Within r2SCAN, MgGa2SnO6 (R3) is found to have an incompressibility of 193 GPa.
Within r2SCAN, Ga2Zn2Au4Sc3 (P-3m1) is found to have a bare plasma frequency ωpl of 3.60 eV, a root-mean-square Fermi velocity of 4.61 ×10⁵ m/s, a ρλ of 18.7 ×10⁻¹⁶ Ω m², a minimum unscreened plasma frequency of 3.56 eV, a maximum Drude plasma frequency of 3.69 eV and a ρλ product along the best axis of 17.0 ×10⁻¹⁶ Ω m².